First-principles data

1. Ta2W2CN3 (space group Imm2), (100) surface plane, 5.8 Å film: PBEsol electron work function 4.58 eV
2. Co (space group Fm-3m), (001) surface, 12.1 Å film: vdW-DF-cx electron work function 4.47 eV; vs measured: Co (fcc, Fm-3m): work function = 5 eV